At the HSEsol level, VRu2O6 (P-421m) shows a near-Fermi-level density of states (DOS, window half-width ≈ 0.4 eV) of 0.279 states/eV per atom. At the r2SCAN level, Zr2Pd2InBi (I-42d) shows a directionally averaged hole effective mass (harmonic mean) of 0.565 m₀, a Hill shear modulus of 52.69 GPa, a VRH Young's modulus of 137.6 GPa, a C11 of 179.9 GPa and a C12 of 88.72 GPa. According to MS2, B3 TiN (remark: doubtful: it includes the strain energy of another functional's geometry) has an E_f of -1.5 eV/atom. As measured, TiN (NaCl type, Fm-3m) has a formation enthalpy of -336 kJ/mol (298 K). According to PBEsol+SOC, Al3Co2 (I4/mmm) (at 1.5 GPa) has a near-Fermi-level density of states (DOS, window half-width ≈ 0.2 eV) of 0.460 states/eV per atom, a largest local magnetic moment (spin contribution) of 0.550 μB and a largest orbital moment magnitude on any atom of 0.024 μB.